Q: What does RPBE//rev-vdW-DF2 give for the reaction Ru(cyclo[C(CHCH3)CHCHCHCH])(dmpd)* → Ru(dmpd)* + cyclo[C(CHCH3)CHCHCHCH]* on Ru(0001) (dmpd: 2,4-dimethylpentadienyl) (remark: the barrier may be far too high, as the path may not begin at the reactant's lowest pose)?
A: The reaction barrier measured from the adsorbed reactant is 0.28 eV.

Q: What does rev-vdW-DF2 give for the surface reaction CH3OH_ads → CH3_ads + OH_ads at the Al-terminated (001) surface of θ-CuAl2 (remark: this method missed its lab check)?
A: The reaction barrier measured from the adsorbed reactant is 1.14 eV and the transition-state level on the energy profile, with the gas-phase reactant as zero is 0.34 eV.

Q: What does r2SCAN+rVV10//rev-vdW-DF2 give for the bond-breaking step that turns adsorbed CH2NH2 into adsorbed CH2NH plus hydrogen adatom on Co/Si-terminated CoSi2(110) (remark: the same calculation in rev-vdW-DF2 missed its lab check)?
A: The reaction barrier measured from the adsorbed reactant is 0.87 eV.

Q: What does optB88-vdW//rev-vdW-DF2 give for CH3CH(CH3)O* dissociation to CH3C(CH3)O* + H* at the (111) surface of nickel (remark: the same calculation in rev-vdW-DF2 missed its lab check)?
A: The reaction barrier measured from the adsorbed reactant is 0.96 eV.

Task: estimate the r2SCAN+rVV10//rev-vdW-DF2 result for the reaction CH2CHC* → CHCHC* + H* on N/Ti-terminated TiN(100) (remark: the same calculation in rev-vdW-DF2 missed its lab check).
Answer: reaction barrier measured from the adsorbed reactant 1.32 eV

Task: estimate the optB88-vdW//rev-vdW-DF2 result for SiF4* decomposition to SiF3* + F* on the Si termination of C49-TiSi2(021) in the a < c < b cell setting (remark: the same calculation in rev-vdW-DF2 missed its lab check; DFT didn't follow the whole path).
Answer: reaction barrier measured from the adsorbed reactant 0.44 eV and transition-state level on the energy profile, with the gas-phase reactant as zero 0.17 eV

Q: What does rev-vdW-DF2 give for surface decomposition of HCHO* to HCO* + H* on the Si termination of tetragonal-phase WSi2(112) (remark: this method missed its lab check)?
A: The reaction barrier measured from the adsorbed reactant is 1.12 eV and the transition-state level on the energy profile, with the gas-phase reactant as zero is -0.75 eV.

Q: What does optB88-vdW//rev-vdW-DF2 give for the dissociation of adsorbed MoO(OH)Cl2 into adsorbed MoO2Cl2 and H on Mo/N-terminated β-Mo2N(001) (remark: the same calculation in rev-vdW-DF2 missed its lab check)?
A: The reaction barrier measured from the adsorbed reactant is 1.07 eV.

Q: What does rev-vdW-DF2 give for the reaction Ru(acac)2(CO)2* → Ru(acac)(CO)2* + acac* on Al-terminated RuAl(100) (acac: acetylacetonate) (remark: this method missed its lab check)?
A: The reaction barrier measured from the adsorbed reactant is 0.48 eV and the transition-state level on the energy profile, with the gas-phase reactant as zero is -3.59 eV.

Task: estimate the rev-vdW-DF2 result for the reaction Hf(N(CH3)2)N* → HfN* + N(CH3)2* on Hf/N-terminated HfN(100) (remark: this method missed its lab check; the program warned about an electronic state).
Answer: reaction barrier measured from the adsorbed reactant 0.94 eV

Task: estimate the rev-vdW-DF2 result for HCOO* dissociation to CO2* + H* at the (211) surface of rhodium (remark: this method missed its lab check).
Answer: reaction barrier measured from the adsorbed reactant 1.09 eV

Task: estimate the optB88-vdW//rev-vdW-DF2 result for dissociation of adsorbed C2H4 into CH2CH* and H* on Si-terminated NiSi2(111) (remark: the same calculation in rev-vdW-DF2 missed its lab check).
Answer: reaction barrier measured from the adsorbed reactant 1.46 eV and transition-state level on the energy profile, with the gas-phase reactant as zero 0.31 eV

Q: What does rev-vdW-DF2 give for dissociation of adsorbed AlHI into AlI* and H* on Al-terminated Al3Ta(110) (remark: this method missed its lab check; the top lies below the separated reactants or products)?
A: The reaction barrier measured from the adsorbed reactant is 0.49 eV.

Task: estimate the RPBE//rev-vdW-DF2 result for the reaction Al(N(CH3)2)(EtCp)* → Al(N(CH3)2)* + (EtCp)* on Al/Co-terminated CoAl(110) (remark: the program warned about an electronic state).
Answer: reaction barrier measured from the adsorbed reactant 0.16 eV

Task: estimate the rev-vdW-DF2 result for the reaction Rh(C2H4)2(Cp)* → Rh(cyclo[CCHCHCHCH])(C2H4)2* + H* on Si-terminated MnP-type RhSi(011) (axes b < a < c) (remark: this method missed its lab check).
Answer: reaction barrier measured from the adsorbed reactant 0.64 eV and transition-state level on the energy profile, with the gas-phase reactant as zero -0.32 eV

Q: What does RPBE//rev-vdW-DF2 give for CH3CH(CH3)NC(CH3)NC(CH2)CH2* dissociation to CH3C(CH3)NC(CH3)NC(CH2)CH2* + H* at the (111) surface of copper?
A: The reaction barrier measured from the adsorbed reactant is 1.29 eV.

Q: What does optB88-vdW//rev-vdW-DF2 give for the reaction cyclo[C(CH3)(O)CHCHCHCHCH]* → PhMe* + O* on Mo(110) (remark: the same calculation in rev-vdW-DF2 missed its lab check)?
A: The reaction barrier measured from the adsorbed reactant is 0.11 eV.

Task: estimate the r2SCAN+rVV10//rev-vdW-DF2 result for the reaction iPr-amd* → CH3CH(CH3)NC(CH3)NC(CH3)CH3* + H* on Ni-terminated δ-Ni2Si(100) (axes b < a < c) (iPr-amd: N,N'-diisopropylacetamidinate) (remark: the same calculation in rev-vdW-DF2 missed its lab check).
Answer: reaction barrier measured from the adsorbed reactant 0.83 eV

Q: What does optB88-vdW//rev-vdW-DF2 give for the reaction Ni(CH2CHCH)* → Ni* + CH2CHCH* on Ni/Si-terminated NiSi(111) (remark: the same calculation in rev-vdW-DF2 missed its lab check; the saddle has no imaginary mode on a rigid slab)?
A: The reaction barrier measured from the adsorbed reactant is 0.73 eV.

Task: estimate the rev-vdW-DF2 result for the reaction ring-C6* → chain-C6* on Si-terminated PtSi(011) (axes b < a < c) (chain-C6: a chain of bare carbon atoms, ring-C6: a ring of bare carbon atoms) (remark: this method missed its lab check; the surface itself rearranges).
Answer: reaction barrier measured from the adsorbed reactant 0.42 eV

Q: What does rev-vdW-DF2 give for the reaction Ta(CH3NCH2)(N(CH3)2)* → Ta(N(CH3)2)* + CH3NCH2* on N-terminated ε-TaN(10-11) (remark: this method missed its lab check)?
A: The reaction barrier measured from the adsorbed reactant is 0.82 eV.

Q: What does optB88-vdW//rev-vdW-DF2 give for the reaction SiBr4* → SiBr3* + Br* on Si-terminated NbSi2(10-12) (remark: the same calculation in rev-vdW-DF2 missed its lab check)?
A: The reaction barrier measured from the adsorbed reactant is 0.32 eV and the transition-state level on the energy profile, with the gas-phase reactant as zero is -0.31 eV.

Q: What does r2SCAN+rVV10//rev-vdW-DF2 give for the reaction TaCl* → Ta* + Cl* on Si-terminated TaSi2(10-12) (remark: the same calculation in rev-vdW-DF2 missed its lab check)?
A: The reaction barrier measured from the adsorbed reactant is 1.75 eV.

Task: estimate the r2SCAN+rVV10//rev-vdW-DF2 result for the bond-breaking step that turns adsorbed AlH3Cl into adsorbed AlH2Cl plus hydrogen adatom on Al/Sc-terminated Al3Sc(111) (remark: the same calculation in rev-vdW-DF2 missed its lab check; the saddle has no imaginary mode on a rigid slab; the saddle is mainly another motion than the bond's breaking; the top lies below the separated reactants or products).
Answer: reaction barrier measured from the adsorbed reactant -0.11 eV

Task: estimate the r2SCAN+rVV10//rev-vdW-DF2 result for the reaction cod* → cyclo[CCH2CH2CHCHCH2CH2CH]* + H* on Ir(211) (cod: 1,5-cyclooctadiene) (remark: the same calculation in rev-vdW-DF2 missed its lab check).
Answer: reaction barrier measured from the adsorbed reactant 0.38 eV and transition-state level on the energy profile, with the gas-phase reactant as zero -3.40 eV

Q: What does optB88-vdW//rev-vdW-DF2 give for the reaction chain-C6* → CCCC* + C2* on Si-terminated Mo3Si(110) (chain-C6: a chain of bare carbon atoms) (remark: the same calculation in rev-vdW-DF2 missed its lab check)?
A: The reaction barrier measured from the adsorbed reactant is 1.06 eV.

Q: What does rev-vdW-DF2 give for the reaction Ir(Me-amd)(CO)* → Ir(CO)* + Me-amd* on Si-terminated IrSi(011) (axes b < a < c) (Me-amd: N,N'-dimethylacetamidinate) (remark: this method missed its lab check)?
A: The reaction barrier measured from the adsorbed reactant is 0.54 eV.

Q: What does optB88-vdW//rev-vdW-DF2 give for the reaction Al(dmap)(CH3)2* → Al(dmap)(CH3)* + CH3* on Al/Ni-terminated NiAl(110) (dmap: 1-dimethylamino-2-propoxide) (remark: the same calculation in rev-vdW-DF2 missed its lab check)?
A: The reaction barrier measured from the adsorbed reactant is 0.45 eV and the transition-state level on the energy profile, with the gas-phase reactant as zero is -1.12 eV.

Task: estimate the r2SCAN+rVV10//rev-vdW-DF2 result for the decomposition of the MoH adsorbate to Mo and H adatoms on silicon-terminated Mo5Si3(110) (remark: the same calculation in rev-vdW-DF2 missed its lab check; the saddle has no imaginary mode on a rigid slab; DFT didn't follow the whole path; the top lies below the separated reactants or products).
Answer: reaction barrier measured from the adsorbed reactant 0.01 eV

Task: estimate the RPBE//rev-vdW-DF2 result for AlH3* ⟶ AlH2* + H* at the Al-terminated (110) facet of γ-phase TiAl.
Answer: reaction barrier measured from the adsorbed reactant 0.01 eV and transition-state level on the energy profile, with the gas-phase reactant as zero -1.57 eV

Task: estimate the optB88-vdW//rev-vdW-DF2 result for CH3CH2OH* dissociation to CH2CH2OH* + H* at the (0001) surface of cobalt (remark: the same calculation in rev-vdW-DF2 missed its lab check).
Answer: reaction barrier measured from the adsorbed reactant 0.93 eV and transition-state level on the energy profile, with the gas-phase reactant as zero 0.23 eV